Calculated properties

[r2SCAN on HSE06 geometries] monoclinic zirconium(IV) oxide in P21/c, oxygen–silicon complex (O_i–Si_Zr), charge +1, spin 1/2, about C1 symmetry, nucleus: Zr with 7 O at 2.06 to 2.25 Å, 3.01 Å from the atom with the most spin (remark: the isotropic part is numerically unsure by about 3 MHz; the isotropic part lacks core polarization; in a test radical the isotropic part was over 25% off the all-electron value): a_iso(⁹¹Zr) = -5.88 MHz
[HSE06 hybrid DFT] hafnium zirconate in Pc, yttrium–carbon complex (Y_Zr–C_O), polar orthorhombic phase, Hf and Zr in alternate (001) planes, charge +2, spin 1/2, on the O site with 2 Hf and 2 Zr at a mean 2.19 Å, about C1 symmetry, nucleus: Zr with 6 O at 2.06 to 2.19 Å and 1 C at 2.34 Å, 2.34 Å from the atom with the most spin (remark: the isotropic part is numerically unsure by about 3 MHz; the isotropic part lacks core polarization): a_iso(⁹¹Zr) = 0.62 MHz